Q: What does PBE+D3(BJ) give for a 2D sheet of TaS2?
A: The lattice constant a is 3.311 Å, the mean distance to the nearest neighbour is 2.472 Å and the height between the outermost atoms is 3.135 Å.

Q: What does PBE+D3(BJ) give for a sheet of InGaTe2 (two layers, parallel, Te over Ga)?
A: The binding energy of the two layers is 0.304 J/m².

Task: estimate the DFT-PBEsol result for Bi2ScAlO6 in R3m (2/2 SL).
Answer: hole mass (harmonic mean over directions) 1.596 m_e

Q: What does SevenNet-l3i5+D3(BJ) (machine-learned potential) give for a 2D sheet of Ga2SeS (double layer, interlayer rotation 180°, Se at the S top site)?
A: The binding energy of the two layers is 0.210 J/m².

Q: What does DFT-PBE give for Ag5CuInSn in Pmm2 (1/1 SL)?
A: The volume is 18.5 Å³/atom.

Task: estimate the PET-OMat-S (machine-learned potential) result for HgZnS2 in P6_3mc.
Answer: bulk modulus 58 GPa

Task: estimate the DFT-r2SCAN result for Cd4TeSSe2 in P3m1 (3/3 SL).
Answer: density 5.396 g/cm³, mean distance to the nearest neighbour 2.641 Å, lattice constant a 4.371 Å, lattice constant c 42.81 Å, mean distance from S to its 4 nearest neighbours 2.600 Å and mean distance from Te to its 4 nearest neighbours 2.788 Å

Task: estimate the DFT-PBEsol result for Co2NiPtGe2Si2 in Pmm2 (1 + 1 superlattice) (remark: doubtful).
Answer: density of states within about 0.4 eV of the Fermi level 0.483 states/eV per atom and spin polarisation near the Fermi level -21.42 %